Calculated properties

SiCH3 adsorbed on Si/Ti-terminated Ti5Si3(0001); rev-vdW-DF2 (remark: the program warned about an electronic state); shortest C–Ti bond length between adsorbate and surface: 2.62 Å; shortest H–Ti bond length between adsorbate and surface: 2.14 Å; shortest Si–Ti bond length between adsorbate and surface: 2.38 Å; shortest Si-Si bond length at the adsorbate/surface interface: 2.63 Å; maximum C–H bond distance in the adsorbate: 1.13 Å; d(C–Si) in the adsorbate: 1.91 Å
Zr(NEtMe)4 adsorbed on bare TiN(111), ending in Ti, coverage 0.68 per nm², intact; r²SCAN+rVV10 (remark: the slab's magnetism is unchecked; the slab's magnetism is probably much exaggerated; at best metastable, as a reacted form is lower in r2SCAN+rVV10); shortest bond from adsorbate C to surface Ti: 2.67 Å; shortest bond from adsorbate N to surface Ti: 2.24 Å; shortest bond from adsorbate H to surface Ti: 2.18 Å; largest change in Zr–N bond distance upon adsorption: 0.165 Å; largest change in C–H bond distance upon adsorption: 0.025 Å; largest change in C–N bond distance upon adsorption: 0.020 Å